Simulation summary

formula & case & method & remark & average formation energy per adsorbate at a coverage of 0.8 nm⁻², relative to gas-phase CH4, H2O and H2 [eV] & average formation energy per adsorbate at a coverage of 1.7 nm⁻², relative to gas-phase CH4, H2O and H2 [eV] & average formation energy per adsorbate at a coverage of 2.5 nm⁻², relative to gas-phase CH4, H2O and H2 [eV] & average formation energy per adsorbate at a coverage of 3.3 nm⁻², relative to gas-phase CH4, H2O and H2 [eV] \\
\hline
adlayer of acac on Al-terminated Ni2Al3(10-11) & 1.21 nm² cell, acac: acetylacetonate & optB88-vdW//rev-vdW-DF2 & not checked against measurements & 1.80 & 1.76 & 1.84 & 2.23 \\